First-principles data

Calculations on a P atom (bonded to 3 H, and to Si of the surface) of intact adsorbed PH3 on bare Si0.5Ge0.5(100) in the p(2×2) buckled-dimer reconstruction (coverage 0.82 × 10¹⁴ cm⁻²) with PBEsol ΔSCF on r2SCAN+rVV10 geometries (remark: its lab check passed, but had no case like this; one random arrangement of the alloy) yield a P 2p3/2 binding energy (referenced to the vacuum level of the adsorbate-free surface, calibrated to one measured line) of 136.57 eV. Calculations on an added P atom (bonded to 4 Si at 2.33 to 2.37 Å; 3.2 Å into the Si0.75Ge0.25 from the Si0.75Ge0.25/SiO2 interface at the channel's upper face) at P on Si's site with added H (charge 0; 1.9 Å into the Si0.75Ge0.25 from the Si0.75Ge0.25/SiO2 interface at the channel's upper face) in a stack of HfO2/SiO2/Si0.75Ge0.25(001) (channel strained to Si) with r2SCAN ΔSCF on HSE06 geometries (remark: atoms' shifts narrowly missed their lab check; one small model of the interface; the alloy is an ordered stand-in) yield a P 2p3/2 BE referenced to the Si0.75Ge0.25 VBM (calibrated to a single experimental peak) of 129.69 eV. Calculations on a surface P atom (bonded to 3 In, and to N of the adsorbate; 0.3 Å below the adsorbate-free surface's top heavy atom) beside reacted Sn(NMe2)4 (split into C6H18N3Sn (on In) and C2H6N (on P)) on InP(110) (clean surface) (coverage 0.68 × 10¹⁴ cm⁻²) with HSE06 ΔSCF on r2SCAN+rVV10 geometries (remark: its lab check passed, but had no case like this; other products may be lower) yield a P 2p3/2 binding energy (referenced to the vacuum level of the adsorbate-free surface, calibrated to one measured line) of 134.49 eV and a phosphorus 2p3/2 core-electron binding energy shift (ΔCEBE) from the same level in the substrate of 1.14 eV.